DFT results

Task: estimate the GGA-PBEsol result for CaAl2Si2(11-20) surface (P-3m1) (8.3 Å thick).
Answer: calculated smallest direct gap 0.813 eV

Q: What does GGA-PBEsol give for InCu3O2 (R-3m)?
A: The atomic volume is 15 Å³ per atom.

Q: What does revPBE give for the (110) surface plane of titanium(IV) oxide(B) (C2/m) (10.7 Å thick)?
A: The electron affinity (EA) is 4.4 eV.
Experiment gives TiO2 (phase not stated) an electron affinity of 4.8 eV (single crystal, (110) face, derived from measured work function minus bulk Fermi level depth, UPS and conductivity).

Task: estimate the r²SCAN result for Cu2In2HfSnO8 (Imm2).
Answer: total magnetic moment per atom 0.0 Bohr magnetons per atom

Task: estimate the GGA-PBE result for orthorhombic calcium titanium trioxide(001) surface (Pnma) (8.0 Å thick).
Answer: ionization potential 6.1 eV

Q: What does GGA-PBE give for RuFe2Ni(110) surface (P4/mmm) (6.3 Å thick)?
A: The mean nearest-neighbour (NN) spacing is 2.473 angstrom, the vertical distance between the film's topmost and bottommost nuclei is 4.332 angstrom and the minimum atomic pair distance r_min is 2.404 angstrom.

Q: What does SevenNet-0 (machine-learned potential) give for GeSnO4 (Pmmm)?
A: The formation energy is -1.6 eV atom⁻¹.

Task: estimate the r²SCAN result for α-PbO2-type germanium oxide(100) surface (4.3 Å thick) (remark: doubtful).
Answer: calculated energy band gap 2.7 eV
Measurements on bulk GeO2 (rutile, P42/mnm) find a band gap of 4.68 eV.

Q: What does GGA-PBEsol give for a neutral Ga-on-Al antisite (site 2 of 2) in Al4GaN5 (R-3m) (40-atom cell)?
A: The calculated maximum gap around the Fermi energy is 2.639 eV and the calculated energy gap between occupied and unoccupied states is 2.639 eV.

Q: What does HSE06@PBE give for AlN (aluminium nitride) (Fm-3m)?
A: The calculated energy band gap is 5.9 eV.
As measured, AlN (hexagonal, P63mc) has a band gap of 6.0 eV.

Q: What does r²SCAN give for an O dopant on a B site (O_B) in AlB2-type molybdenum diboride (1 out of 16)?
A: The DOS within ~0.4 eV of E_F is 0.436 states/eV per atom.

Q: What does GGA-PBE give for CoFe(010) surface (Cmmm) (4.0 Å thick)?
A: The total magnetic moment per atom is 2.3 Bohr magnetons per atom.

Task: estimate the r²SCAN result for the (100) surface of Hf3Ge2 (P4/mbm) (10.6 Å film).
Answer: DOS within ~0.2 eV of E_F 0.751 states/eV per atom

Task: estimate the GGA-PBE result for B2 AlCo (remark: doubtful).
Answer: DOS within ~0.4 eV of E_F 0.442 states/eV per atom

Q: What does GGA-PBEsol give for PbGe2Si3C6 (P31m)?
A: The atomic volume is 12 Å³ per atom.

Q: What does GGA-PBE give for a Bi dopant on a Sn site (Bi_Sn) in Si2GeSn (P3m1) (1 out of 9)?
A: The DOS within ~0.4 eV of E_F is 0.149 states/eV per atom.

Q: What does LDA give for MgGeAs2 (magnesium germanium diarsenide) (I-42d)?
A: The atomic volume is 24 Å³ per atom.

Task: estimate the GGA-PBEsol result for the (11-20) surface of ScGaN2 (P3m1) (8.4 Å film).
Answer: electron affinity (EA) 2.5 eV

Task: estimate the r²SCAN+rVV10 result for a Bi dopant on a Ge site (Bi_Ge) in HfGeO4 (hafnium germanate) (I41/a) (1 out of 4).
Answer: calculated maximum gap around the Fermi energy 2.543 eV and calculated energy gap between occupied and unoccupied states 0.190 eV

Q: What does PET-OMAD-S (machine-learned potential) give for RuPdSi2 (P21)?
A: The atomic volume is 13 Å³ per atom.

Q: What does PET-OMat-S (machine-learned potential) give for OsSbSe(001) surface (P21/c) (11.8 Å thick)?
A: The surface energy per unit area is 1.1 J/m^2.

Task: estimate the LDA result for a Bi dopant on a Se site (Bi_Se) (next to 3 In) in InGaSeTe (P3m1) (1 out of 8).
Answer: calculated energy gap between occupied and unoccupied states 0.000 eV

Task: estimate the SevenNet-0 (machine-learned potential) result for Al6Ga2P7Sb (Cm).
Answer: polycrystalline longitudinal sound velocity 6.273 km s⁻¹, shear sound speed (polycrystalline) 3.212 km s⁻¹ and Debye temperature from elastic constants 384.1 K

Q: What does GGA-PBEsol give for Ti2Ru2IrRhAl2 (I4mm)?
A: The formation energy is -0.9 eV atom⁻¹.

Q: What does GGA-PBEsol give for TiMoN2 (P-3m1) (remark: doubtful)?
A: The DOS within ~0.2 eV of E_F is 0.288 states/eV per atom.

Task: estimate the r²SCAN result for a neutral vacancy on the Hf sublattice (V_Hf) (site 1 of 2) in Hf3ZrO8 (Pmm2) (24-site supercell).
Answer: calculated maximum gap around the Fermi energy 3.238 eV and calculated energy gap between occupied and unoccupied states 0.762 eV

Q: What does GGA-PBE give for a neutral vacancy on the S sublattice (V_S) (site 2 of 2) in Sn2S3Se (Ima2) (24-site supercell)?
A: The mean outward displacement of first-shell atoms from the defect site is 0.120 angstrom and the maximum host-atom displacement is 0.437 angstrom.

Q: What does r²SCAN+D3(BJ) give for a Sb dopant on a Ta site (Sb_Ta) in TaWS3Te (P3m1) (1 out of 4)?
A: The substitutional energy is 4.5 eV.

Q: What does LDA give for a Co dopant on a Cu site (Co_Cu) in Au3Cu (P4/mmm) (1 out of 8)?
A: The DOS within ~0.4 eV of E_F is 0.380 states/eV per atom, the spin polarization ratio near the Fermi energy is -26.17 %, the total spin magnetic moment of the cell is 1.494 μB and the max. atomic spin moment m_s is 1.512 μB.

Task: estimate the GGA-PBEsol result for the (100) surface plane of Ag2S (silver(I) sulfide) (Cmcm) (9.3 Å thick).
Answer: mean nearest-neighbour (NN) spacing 2.415 angstrom, vertical distance between the film's topmost and bottommost nuclei 7.975 angstrom and minimum atomic pair distance r_min 2.350 angstrom

Q: What does rev-vdW-DF2 give for a sheet of GeIn2Te4 (R-3m) (2 layers)?
A: The E_vac − E_F is 5.3 eV.

Q: What does vdW-DF-C09 give for a Cl dopant on a S site (Cl_S) (site 3 of 5) in Ta2Mo2S5Te3 (Cm) (1 out of 10) (remark: doubtful)?
A: The DOS within ~0.4 eV of E_F is 0.364 states/eV per atom.